Computed values

the gas-phase dissociative ionization e⁻ + S(OH)(OtBu) → S(OtBu) + OH⁺ + 2 e⁻ | PBE0-D3(BJ)//ωB97X-D3(BJ) (remark: not checked against measurements) | thermochemical threshold energy at 0 K 15.96 eV
the gas-phase ion-pair formation e⁻ + TiCl3(dmae) → TiCl2(dmae)⁺ + Cl⁻ + e⁻, dmae: 2-dimethylaminoethoxo | B2GP-PLYP-D3(BJ)//ωB97X-D3(BJ) (remark: not checked against measurements) | thermochemical threshold energy at 0 K 6.64 eV